First-principles data

With PBEsol, we obtain for the (311) surface of diamond cubic Si [Fd-3m] (16.4 Å film, hydrogen-capped) an E_vac − E_VBM of 4.75 eV.

Calculations on the (11-20) surface of Cs3RbNa2As2 [P3m1] (13.5 Å film) with HSE06 yield an E_vac − E_VBM of 2.57 eV.

With r2SCAN, we obtain for a (010) thin film of Cs₂Se (about 10 Å thick, with potassium in place of the outermost cesium) an E_vac − E_VBM of 3.38 eV.

With PBEsol, we obtain for wurtzite AlAs(11-20) [P6₃mc, No. 186] (18.0-Å-thick slab) an E_vac − E_VBM of 5.31 eV. Experimentally, AlAs (F-43m) has an ionisation energy of 6 eV.

With TASK, we obtain for orthorhombic AlO₄V(110) [Cmcm, No. 63] (9.1-Å-thick slab) an E_vac − E_VBM of 8.06 eV.

With vdW-DF2, we obtain for orthorhombic CCs(010) [Pnma, No. 62] (7.4-Å-thick slab) (remark: doubtful: the cells may differ in a second way, such as a distortion that only some of them made, so their differences needn't come from the stated change) an E_vac − E_VBM of 3.34 eV.

Calculations on orthorhombic ordered InAs₀.₅Sb₀.₅(110) [Pmc2₁, No. 26] (3.9-Å-thick slab) with r2SCAN yield an E_vac − E_VBM of 5.14 eV.

With r2SCAN, we obtain for a 2D sheet of MnS₄Sn an E_vac − E_VBM of 6.64 eV.

Calculations on rhombohedral As₂B₄PSb(11-20) [R3m, No. 160] (8.5-Å-thick slab) with r2SCAN yield an E_vac − E_VBM of 5.20 eV.

With r2SCAN, we obtain for monoclinic Ba₄Cl₄Si(110) [C2/m, No. 12] (13.2-Å-thick slab) an E_vac − E_VBM of 2.72 eV.

With vdW-DF-cx, we obtain for rhombohedral Cu₂MgSe₂(11-20) [R-3m, No. 166] (11.7-Å-thick slab) an E_vac − E_VBM of 4.99 eV.

Calculations on monoclinic CuO₃V(010) [Cm, No. 8] (6.3-Å-thick slab) with HSE06 yield an E_vac − E_VBM of 5.40 eV.

Calculations on tetragonal FO₃ScSr₂(100) [P4/nmm, No. 129] (4.0-Å-thick slab) with r2SCAN+D3(BJ)-ATM yield an E_vac − E_VBM of 4.88 eV.

With HSE06, we obtain for tetragonal CsGdTe₄(100) [P4/nbm, No. 125] (13.5-Å-thick slab) an E_vac − E_VBM of 4.72 eV.

Calculations on tetragonal ordered BeSe₀.₅Te₀.₅(110) [I-42d, No. 122] (11.4-Å-thick slab) with WC yield an E_vac − E_VBM of 5.72 eV.

Calculations on the point defect v_Ga× in a sheet of FGaS (calculated in a cell of 48 atoms) with HSE06 (remark: doubtful) yield an E_vac − E_VBM of 7.60 eV.

Calculations on orthorhombic Ca₂Se₄Sn(010) [Pbam, No. 55] (5.8-Å-thick slab) with PBEsol+D3 yield an E_vac − E_VBM of 5.09 eV.

With LDA, we obtain for orthorhombic Cd₂SeTe₂Zn(100) [Cmc2₁, No. 36] (6.6-Å-thick slab) an E_vac − E_VBM of 5.73 eV.

Calculations on trigonal ordered ZnS₀.₂₅Se₀.₇₅(11-20) [P3m1, No. 156] (7.9-Å-thick slab) with r2SCAN yield an E_vac − E_VBM of 6.21 eV.

Calculations on a 2D sheet of monoclinic ordered Sb₂SSe₀.₅Te₁.₅ [Cm, No. 8] (layer count 2) with LDA (remark: doubtful) yield an E_vac − E_VBM of 6.05 eV.

Calculations on the (10-11) surface of Na2ThP2 [P-3m1] (10.1 Å film) with r2SCAN-L yield an E_vac − E_VBM of 3.48 eV.

With AM05, we obtain for a (0001) thin film of Li₂NiO₂ (thickness t ≈ 10 Å) an E_vac − E_VBM of 2.12 eV.

Calculations on monoclinic Al₂InP₃(010) [Cc, No. 9] (5.9-Å-thick slab) with r2SCAN+D4 yield an E_vac − E_VBM of 5.64 eV.

With SOGGA, we obtain for orthorhombic CuS₂Y(100) [Pnma, No. 62] (13.3-Å-thick slab) an E_vac − E_VBM of 5.40 eV.

With mBEEF, we obtain for the (010) surface of Pb4O2SBr2 [C2/m] (8.1 Å film) an E_vac − E_VBM of 5.44 eV.

Calculations on the point defect Sn_S× (next to 3 Sn) in a sheet of HfS₃Se₃Sn₂ (calculated in a cell of 27 atoms) with rVV10 (remark: doubtful) yield an E_vac − E_VBM of 5.64 eV.

Calculations on a (001) thin film of Cl₂Pb (about 9 Å thick, with bromine in place of the outermost chlorine) with LDA yield an E_vac − E_VBM of 6.52 eV.

With r2SCAN, we obtain for orthorhombic Co₂NbSb₂Sc(100) [Pmn2₁, No. 31] (10.5-Å-thick slab) an E_vac − E_VBM of 4.10 eV.

Calculations on TlSe-type InKS₂(100) (15.4-Å-thick slab) with HSE06 yield an E_vac − E_VBM of 6.73 eV.

With LDA, we obtain for orthorhombic Ag₂S₃(100) [Fdd2, No. 43] (15.0-Å-thick slab) an E_vac − E_VBM of 5.52 eV.

With mBEEF, we obtain for the (100) surface of SrS3 [P-421m] (16.6 Å film) an E_vac − E_VBM of 5.70 eV.

Calculations on cubic BaF₆Sn(001) [Fm-3m, No. 225] (13.6-Å-thick slab) with r2SCAN yield an E_vac − E_VBM of 9.14 eV.